First-principles data

The Cuᵢ-Sn_Hf associate in monoclinic hafnia (charge +2, spin 1/2, about C1 symmetry, nucleus: O with 1 Cu at 1.91 Å, 2 Hf at 2.15 to 2.21 Å and 1 Sn at 2.17 Å, 1.91 Å from the atom with the most spin) was studied in r²SCAN on HSE06 geometries (remark: the sign means little, as η is near 1), where its nuclear quadrupole coupling constant of ¹⁷O equals -3.24 MHz.